DFT results

DD-RSH-CAM predicts that Ge on Hf's site in HfZrO4 (space group Cmmm) has a nearest-neighbour Ge–O distance, charge state +2 of 1.77 Å, an off-center distance of the Ge dopant, charge state +2 of 0.37 Å, a nearest-neighbour Ge–O distance, charge state +1 of 1.85 Å, an off-center distance of the Ge dopant, charge state +1 of 0.17 Å, a nearest-neighbour Ge–O distance, charge state 0 of 1.94 Å and an off-center distance of the Ge dopant, charge state 0 of 0.00 Å.
DFT (LDA) predicts that tetragonal (P42/nmc) Hf0.25Zr0.75O2 with Ge on 3.12% of the cation sites (stress-free, one quasi-random Zr24Hf7GeO64 cell) (remark: not checked against measurements) has a shortest cell edge in the pseudocubic setting of 5.024 Å, a length of the middle pseudocubic axis of 5.025 Å and a longest pseudocubic axis of 5.096 Å.
PBE0-D3(BJ) predicts that the gas-phase reaction ZrI4 + H2O → ZrI3(OH) + HI has a size of the imaginary frequency along the reaction coordinate at the transition state of 579 cm^-1, a transition-state O-H bond length (bond being broken) of 1.438 Å, a transition-state Zr-I bond length (bond being broken) of 3.280 Å, a d(I-H) of the forming bond in the transition state of 1.742 Å and a d(Zr-O) of the forming bond in the transition state of 2.002 Å.
optB86b-vdW on r2SCAN geometries predicts that Mo impurity in niobium(IV) carbide (space group Fm3̄m) (element-rich limits at μi = μi(pure element) or where a vacancy formation energy reaches zero, other compounds neglected) (remark: the same calculation in r2SCAN missed its lab check; this route is in doubt) has an equilibrium activation energy for diffusion by the Nb vacancy mechanism, relative to its most stable site (Nb-rich limit) of 8.11 eV and an equilibrium activation energy Q for diffusion via Nb vacancies in the C-rich limit, measured from its lowest-energy site of 7.98 eV.
r2SCAN+rVV10 gives a polar Pca2_1 Hf₀.₅Zr₀.₅O₂(001) slab between two RhAl(110) electrodes held at the same potential (8 cation planes thick, ordered alloy, CsCl-type RhAl strained to fit the film, abrupt single-domain model, polarization counted from cubic fluorite, polarized from bottom to top, with one O vacancy in the outermost layer at the bottom interface, one per 79 Å², neutral cell, planes counted from the interface that the polarization points away from) (remark: not checked against measurements) an electronic density of states D(EF) in cation layer 7 of 0.0037 per eV per cation and an electronic density of states D(EF) in cation layer 8 of 0.081 per eV per cation.
DD-PBE0 on r2SCAN geometries gives zinc interstitial in amorphous Al₃O₃N (net charge +2, mean of the cells) (remark: not checked against measurements; a learned potential made the glass; a lower path may be missing) a barrier to diffuse 10 Å from its lowest-energy site of 2.65 eV.
r2SCAN+rVV10 predicts that bis(ethylcyclopentadienyl)ruthenium adsorbed on O-covered TiN(111) (1 ML O in the sites the next N layer would occupy), 1/3 of the O carrying H (slab cell with a surface area of 0.93 nm²) (remark: not checked against measurements; crowded by its periodic images) has a molecular ΔE_ads (negative for binding) of -1.30 eV.
optB88-vdW//rev-vdW-DF2 gives SiClCH₂CHCH₂ adsorbate on NiSi₂(111), Si-terminated (remark: the same calculation in rev-vdW-DF2 missed its lab check) an E_f (vs. CH₄(g), SiH₄(g), HCl(g), H₂(g)) of 0.85 eV.
r2SCAN on r2SCAN+rVV10 geometries predicts that a surface Hf atom (bonded to 6 O, and to C of the adsorbate; 1.9 Å below the adsorbate-free surface's top heavy atom) beside intact adsorbed CO on hydroxylated m-HfO₂(1̄11) with terminal and bridging OH coverages of 2.3 and 2.3 nm⁻² (adsorbed at a surface density of 0.76 × 10¹⁴ per cm²) has a Bader charge on Hf in the ground state of 2.62 e and a Bader charge of Hf with the core hole (hole charge included) of 2.76 e.
r2SCAN+rVV10 gives a shorted capacitor of polar (Pca21) ZrO2 (001) between Re(0001) electrodes (8 cation planes thick, hcp Re strained to fit the film, abrupt single-domain model, polarization counted from cubic fluorite) (remark: not checked against measurements; the electrode is strained by up to 6.0%) a normal component of the electric field within the film (negative if directed against the polarisation) of 3.4 MV/cm.
harmonic transition-state theory on RPBE//rev-vdW-DF2 predicts that the reaction AlH3I* + TiI3* → TiHI3* + AlH2I* on Al-terminated γ-TiAl(110) (remark: a bond is so stretched that an adsorbate may be little more than its pieces; the saddle is only one stage's, and another may be higher; DFT didn't follow the whole path) has a log10 of the forward rate constant in s⁻¹ at 200 °C, per site at unit coverages of 7.7, a log10 of the forward rate constant in s⁻¹ at 300 °C, per site at unit coverages of 8.6, a log10 of the forward rate constant in s⁻¹ at 400 °C, per site at unit coverages of 9.3 and a lg(k_rev/s⁻¹) at 300 °C, site-normalised, unit coverages of 7.6.
RPBE//rev-vdW-DF2 gives the reaction NiCl2* + H* → NiCl* + HCl* on Ni-terminated δ-Ni2Si(100) (axes b < a < c) (remark: this method puts whole depositions too far uphill) a reaction energy for separately adsorbed reactants and products of 0.83 eV.
scalar-relativistic r2SCAN predicts that a two-atom system of uncharged Ru and Xe in free space (lowest state found, E(AB) − E(A) − E(B)) (remark: not checked against measurements) has an energy relative to the separated atoms at R = 1.4 Å of 50.81 eV, an energy relative to the separated atoms at R = 1.5 Å of 33.54 eV, an energy relative to the separated atoms at R = 1.6 Å of 22.25 eV, an energy relative to the separated atoms at R = 1.8 Å of 9.517 eV, an energy relative to the separated atoms at R = 2 Å of 3.902 eV and an energy relative to the separated atoms at R = 2.2 Å of 1.604 eV.
HSE06 ΔSCF on r2SCAN+rVV10 geometries gives a C atom (in CH3Al; bonded to 3 H and Al) of the adsorbed product of the step O-H* + O-AlMe2* → (O)2AlMe* + CH4 (earlier: AlMe3 monomer binds at O-H and loses Me as CH4) on a-InGaZnO₄ (6.9 OH/nm²) (adsorbed at a surface density of 0.86 × 10¹⁴ per cm²) (remark: not checked against measurements; one small patch, and a learned potential made the glass; the surface is metastable, as it has a lower form; the product may have lower forms) a shift in C 1s binding energy from that of C bonded to 3 H and Al in gaseous trimethylaluminum (TMA) of -1.56 eV.
HSE06 on r2SCAN geometries gives an O atom (bonded to 2 In and 1 Ga; 3.42 Å from the defect) at interstitial H (charge -1; as a hydroxyl; nearest metals Ga at 2.4 Å, Zn at 2.5 Å, Ga at 2.8 Å, Ga at 2.9 Å and In at 3.0 Å) in amorphous In-Ga-Zn oxide (In:Ga:Zn = 4:2:3) (remark: such values missed their lab check; a learned potential made the glass; it may ionize in a larger cell; metals trap two of the electrons, and in HSE06 such forms are almost never as stable as charge +1; includes a lasting rearrangement of the glass) an oxygen-17 quadrupolar coupling C_Q of 4.43 MHz.
HSE06 ΔSCF on r2SCAN geometries predicts that an O atom (neighbours Ga at 1.87 Å (which has 4 O), In at 2.17 Å (5 O), In at 2.17 Å (5 O); 2.91 Å from the defect) at an O vacancy (charge +2; the missing O was bonded to 1 In, 1 Ga and 2 Zn; nearest metals Zn at 2.3 Å, In at 2.7 Å, Zn at 2.7 Å, Ga at 2.9 Å and Ga at 3.3 Å) in amorphous In-Ga-Zn oxide (In:Ga:Zn = 3:1:2) (remark: not checked against measurements; a learned potential made the glass; without the cell's charged background, about 0.2 eV higher per unit of positive charge) has an O 1s chemical shift in binding energy, referenced to the average of all O sites in the defect-free film of 0.26 eV.
scalar-relativistic PBE0 predicts that a two-atom system of uncharged Cl and Rh in free space (lowest state found, E(AB) − E(A) − E(B)) (remark: not checked against measurements) has an energy relative to the separated atoms at R = 0.6 Å of 792.6 eV, an energy relative to the separated atoms at R = 0.7 Å of 479.9 eV, an energy relative to the separated atoms at R = 0.8 Å of 289.4 eV, an energy relative to the separated atoms at R = 0.9 Å of 172.1 eV, an energy relative to the separated atoms at R = 1 Å of 104.0 eV and an energy relative to the separated atoms at R = 1.1 Å of 63.71 eV.
ωB97M-V//ωB97X-D3(BJ) predicts that the gas-phase DEA reaction MoO₂Cl + e⁻ → MoOCl⁻ + O (remark: not checked against measurements; a ground state's spin is unsure) has a thermochemical reaction threshold ΔE(0 K) of 4.52 eV.
r2SCAN+rVV10 gives polar orthorhombic (Pca21) Hf0.5Zr0.5O2 with Mg on 3.12% of the cation sites and compensating vacancies on 1.56% of the O sites (stress-free, one quasi-random Zr16Hf15MgO63 cell) a mean qB(Mg) of 1.77 e, a mean qB(Hf) of 2.73 e, a mean qB(Zr) of 2.69 e and a mean qB(O) of -1.36 e.
DFT (LDA) predicts that scandium-doped wurtzite AlN (8.33% of cation sites) ((0001)-oriented film at -1% biaxial strain, single Al₄₄Sc₄N₄₈ special quasirandom structure) (remark: the same calculation in r2SCAN+rVV10 missed its lab check) has a thickness-mode electromechanical coupling coefficient kt² of 8.2 %.
LAK gives Nb-substituted Si site in an a-SiO₂ stack with Ru(0001) electrodes on both sides and 1.1 more O per square nanometre (2.5 Å from the outermost electrode plane at interface 1, site bonded to 4 O, 10.5×10¹³ cm⁻²) (remark: one site in one model) a number of electrons transferred from the defect to the electrode (Bader) of 0.38 and a Bader charge of the Nb atom of 2.62 e.
rev-vdW-DF2 predicts that MoO₂(C₂H₅)Cl on the (110) surface of molybdenum has a d_min(Mo_ads-Mo_surf) of 2.48 Å, a smallest bond length between C of the adsorbate and Mo of the surface of 2.55 Å, a smallest bond length between H of the adsorbate and Mo of the surface of 2.08 Å, a smallest bond length between Cl of the adsorbate and Mo of the surface of 2.72 Å, a smallest bond length between O of the adsorbate and Mo of the surface of 2.10 Å and a molybdenum–carbon bond length in the adsorbate of 2.17 Å.
r2SCAN+rVV10//rev-vdW-DF2 gives the (102) surface plane of Rh₂Si (space group Pnma) (outer planes as cut: Rh/Rh/Rh/Rh at depths of 0.0/0.5/0.9/1.1 Å, axes: 5.5 × 3.9 × 7.4 Å) (remark: not checked against measurements) a surface formation energy (at mid-range chemical potentials) of 3.41 J/m^2.
r2SCAN-D4//ωB97X-D3(BJ) predicts that the ionizing collision of an electron with a free InHBr₂ molecule producing InBr₂ + H⁺ + 2e (remark: not checked against measurements) has a thermochemical reaction threshold ΔE(0 K) of 16.26 eV.
PBEsol ΔSCF on HSE06 geometries gives an O atom (bonded to 2 Al at 1.77 to 1.83 Å and 1 Zr at 2.15 Å; 0.1 Å into the amorphous Al2O3 from the interface) in a stack of amorphous ZrO2 on amorphous Al2O3 (remark: atoms' shifts narrowly missed their lab check; one small model of the interface; includes this model's interface dipole) an O 1s binding energy shift relative to the average inside the amorphous ZrO₂ of 0.76 eV, an O 1s BE shift due to initial-state effects, relative to the average BE inside the a-ZrO₂ layer of -0.02 eV and a total minus initial-state O 1s core-level shift (both relative to the mean line inside the amorphous ZrO₂) of 0.78 eV.
one-shot HSE06 on r2SCAN+rVV10 orbitals and geometries gives an unsupported (001) nanosheet comprising 6 cationic layers of orthorhombic Pca21-ZrO₂ (P ∥ c, 1×2 supercell of area 53 Å², 2 OH⁻/H⁺ adsorbate pairs on the +/− polar faces, 1 Sr on Zr sites plus 1 V_O, dopants in the first cation layer at the + face) (remark: the same calculation in r2SCAN+rVV10 missed its lab check) a segregation energy from the film's middle (negative if favorable) of -1.209 eV per Sr.
rev-vdW-DF2 gives subsurface N migration toward the (111) surface of Rh (1.8 at./nm² of N, subsurface-to-surface migration between the most stable sites, starting depth up to 2.15 Å) an overall ΔE‡ (no ZPE correction) of 0.10 eV, a zero-point energy correction to the barrier of -0.02 eV and a pre-exp. factor (300 °C) of 8.1e+12 s⁻¹.
PBE0-D3(BJ) gives the gas-phase reaction Mg(acac)2(OMe2) → Mg(acac)2 + Me2O (acac: acetylacetonato) a R(Mg-O_LG) in the reactant, LG = leaving group of 2.124 Å, a summed Wiberg-Mayer bond order to the departing ligand of 0.10, a relaxed force constant of the bond that breaks of 57 N/m, a QTAIM charge of the leaving ligand in the reactant of 0.01 e and a De to unrelaxed fragments of 91 kJ/mol.
hybrid DFT (HSE06) predicts that an Y-on-Sc substitution in ScAl₇N₈ (space group Cm) (ordered phase of the alloy) has a nearest-neighbour Y–N distance, charge state +1 of 2.13 Å and an off-center distance of the Y dopant, charge state +1 of 0.14 Å.
r2SCAN-D4//ωB97X-D3(BJ) predicts that the gas-phase ion-pair formation e⁻ + PCl2(NHMe) → PCl(NHMe)⁺ + Cl⁻ + e⁻ (remark: not checked against measurements) has a thermochemical reaction threshold ΔE(0 K) of 6.84 eV.
RPBE//rev-vdW-DF2 gives an adlayer of OH on the Si termination of CoSi₂(111) (lateral cell area: 1.12 nm²) (remark: not checked against measurements; the surface itself rearranges; lies above a mixture of thinner and denser layers in rev-vdW-DF2; the thin slab's top layer has slid) an integral formation energy per adsorbate at 5.4 nm⁻², H₂O(g)/H₂(g) references of -0.60 eV, an integral formation energy per adsorbate at 8.1 nm⁻², H₂O(g)/H₂(g) references of -0.71 eV and an integral formation energy per adsorbate at 9.9 nm⁻², H₂O(g)/H₂(g) references of -0.59 eV.
DFT (r2SCAN) predicts that an O atom (bonded to 2 In and 1 Ga; 2.81 Å from the defect) at an O vacancy holding one H (charge -1; as H on metal; the missing O was bonded to 1 In and 3 Ga; nearest metals Ga at 1.5 Å, Ga at 2.1 Å, Ga at 2.1 Å, In at 2.3 Å and In at 3.5 Å) in amorphous InGaO_x (In/Ga = 1/5) (remark: such values missed their lab check; a learned potential made the glass; metals trap two of the electrons, and in HSE06 such forms are almost never as stable as charge +1) has an oxygen-17 quadrupolar coupling C_Q of 4.84 MHz and an electric field gradient asymmetry parameter of 0.39.